Calculated properties

compound	method	calculated E_g^dir [eV]	harmonic mean of the directional hole effective masses [mₑ]
high-temperature La2WO6	HSE06	4.367	2.461